Computed values

Task: estimate the PBEsol (partly with r²SCAN force constants) + T-matrix and Boltzmann transport result for Al on Zn's site in wurtzite ZnO (space group P63mc) (charge +1, no free-carrier scattering, 1e20 defects/cm³) (remark: the same calculation in r2SCAN missed its lab check on dopants that give free carriers).
Answer: avg. phonon-defect scattering rate (ΔM only, f = 1.5 THz) 0.30 ns⁻¹, avg. phonon-defect scattering rate (ΔM only, f = 2 THz) 0.94 ns⁻¹, avg. phonon-defect scattering rate (ΔM only, f = 3 THz) 9.2 ns⁻¹ and avg. phonon-defect scattering rate (ΔM only, f = 4 THz) 25 ns⁻¹

Q: What does rev-vdW-DF2 give for the reaction C2H5* → CH3CH* + H* on Al/Sc-terminated Al3Sc(111) (remark: not checked against measurements)?
A: The ΔEr (each adsorbed species calculated separately) is -0.35 eV.

Task: estimate the ωB97M-V//ωB97X-D3(BJ) result for gaseous ReF4 (name: rhenium tetrafluoride) (remark: a ground state's spin is unsure).
Answer: Re 5d weight in the excess-electron MO of the relaxed anion 67 %, Re 6s weight in the excess-electron MO of the relaxed anion 32 % and rms radius of the added electron's orbital at the anion equilibrium geometry 1.4 Å

Task: estimate the rev-vdW-DF2//r²SCAN+rVV10 result for H2 adsorbed on amorphous SiO2 with 4.1 OH per nm², carrying the product of O-H* + MoCp2H2 → O-MoH(C5H5)2* + H2 (1.45 nm² supercell) (remark: not checked against measurements; one patch of a glass that a learned potential made; the precursor's own reaction is doubtful; the slab has a lower form).
Answer: E_ads of the molecule (negative = bound) -0.14 eV

Q: What does r²SCAN with HSE06 band edges give for a N interstitial in m-zirconia (remark: a lower state may be missing; a charge may not be stable; the host's gap may be too narrow)?
A: The (+1/0) charge transition level above the VBM is 2.39 eV, the (+1/0) charge transition level below the CBM is 2.82 eV, the (0/-1) charge transition level above the VBM is 2.52 eV and the (0/-1) charge transition level below the CBM is 2.69 eV.

Q: What does HSE06 + Boltzmann transport with a constant relaxation time give for C40 niobium disilicide (space group P6₂22) (after r2SCAN structural relaxation) (remark: the same calculation in r2SCAN missed its lab check on Hall coefficients for a constant mean free path; the mean Hall coefficient's sign depends on the scattering that is assumed)?
A: The ordinary Hall coefficient for B ∥ a and ωcτ ≪ 1 at 295 K (RH < 0 for electrons) is -1.94 ×10⁻¹⁰ m³/C, the low-field ordinary Hall coeff. (295 K, B ∥ c, n-type negative) is 2.67 ×10⁻¹⁰ m³/C and the ordinary Hall coefficient R0 in the weak-field limit at 295 K, averaged over directions (negative for electron-like carriers) is -0.404 ×10⁻¹⁰ m³/C.

Q: What does r²SCAN with half a core hole give for a random O atom in amorphous multicomponent oxide with In, Ga and Zn cations in a mole ratio of 3:1:2 (pristine structure) (remark: such values missed their lab check; a learned potential made the glass)?
A: The O K-edge XAS leading-edge position at a cross section of 0.25 Mb, averaged across 32 absorbing sites, with 1 eV broadening and energies calibrated to the measured ZnO peak is 531.69 eV, the minimum O K-edge absorption onset over 32 sites (cross-section threshold 0.25 Mb, 1 eV broadening, calibrated to the measured ZnO peak) is 530.67 eV, the O K-edge XAS leading-edge position at a cross section of 0.25 Mb, maximum over 32 absorbing sites, with 1 eV broadening and energies calibrated to the measured ZnO peak is 533.14 eV, the O K-edge onset std. dev. (1σ, 32 sites) is 0.54 eV, the O K-edge onset for O bonded to 3 In (σ = 0.25 Mb, 1 eV broadening, calibrated to expt. ZnO peak, avg. of 4 sites) is 531.12 eV and the O K-edge XANES onset at 0.25 Mb (mean of the 8 sites with 3 In and 1 Zn nearest neighbours, broadened by 1 eV, energy scale aligned to the measured ZnO peak) is 531.68 eV.

Task: estimate the HISS result for a vanadium interstitial in zinc-blende GeSi (alloy with ordered site occupancy, spin-only moment 2 μ_B at charge state +1, 1 μ_B at charge state 0, higher-energy metastable configuration at charge state +1) (remark: a lower electronic state was found; the spin is unsure; such values missed their lab check).
Answer: vertical electron photoionization energy of the defect in charge state 0 0.21 eV and Eem for hole capture at q = 0 (vertical, if radiative) 1.14 eV

Task: estimate the r²SCAN result for H_i defect in amorphous In-Zn oxide, cation ratio In:Zn = 5:1 (structure 2, 174 atoms per cell) (remark: a learned potential made the glass; the activation energy is too high, to judge by measurements).
Answer: long-range Em from the lowest-energy site in the +1 charge state 1.13 eV

Task: estimate the rev-vdW-DF2 result for SiHOH* → OH* + SiH* on Mo(110).
Answer: O-Si separation at the saddle point for the dissociating bond 2.45 Å, ν‡ (magnitude of the imaginary frequency, fixed slab) 145 1/cm, net QTAIM charge on the adsorbate in the transition state -0.68 e and zero-point energy correction to the forward activation energy -0.02 eV

Task: estimate the detailed balance with unit sticking on r²SCAN+rVV10//rev-vdW-DF2 result for adsorbed SiO on Si-terminated Mo₃Si(110) (remark: the same calculation in rev-vdW-DF2 missed its lab check on binding energies).
Answer: log10 of the desorption rate constant in s⁻¹ at 200 °C -16.1, log10 of the desorption rate constant in s⁻¹ at 300 °C -10.5 and log10 of the desorption rate constant in s⁻¹ at 400 °C -6.5

Q: What does B2GP-PLYP-D3(BJ)//ωB97X-D3(BJ) give for the gas-phase dissociative electron attachment e⁻ + InH2(SiMe3) → InH(SiMe3)⁻ + H (remark: not checked against measurements)?
A: The 0 K thermochemical threshold energy is 1.50 eV.